First-principles data

hybrid DFT (HSE06) run on La2O4Zn [Pnma] finished: calculated minimum direct energy gap = 4.40 eV, calculated electronic band gap E_g with SOC included = 4.36 eV
DFT (r2SCAN) run on Nb5In2 [I4/mmm] finished: bulk modulus K = 146 GPa
DFT (r2SCAN) run on O12Sc5Y3 [Ia-3d] finished: total magnetic moment per atom = 0.00 μB per atom
r2SCAN+U run on Ba16Mo8O48Sc7Zn [Fmmm] finished: atomic volume = 13.7 Å³ per atom
r2SCAN+rVV10, for its lowest face run on Cd4ZnTe5 [I-4] finished: specific surface energy = 0.38 J/m2, surface ionization energy = 5.49 eV
r2SCAN+rVV10 run on vacancy-ordered double perovskite Rb2TiCl6 [Fm-3m] finished: total magnetic moment per atom = 0.00 μB per atom
r2SCAN+rVV10 run on wurtzite-derived Mg2N3Sb, (110) surface finished: surface energy = 1.93 J/m2
hybrid DFT (HSE06) run on NaSbSe2 [R-3m] finished: calculated minimum direct energy gap = 1.38 eV, calculated electronic band gap E_g with SOC included = 1.07 eV; vs experiment: NaSbSe2 (Fm-3m): band gap 1.3 eV (298 K, approximate)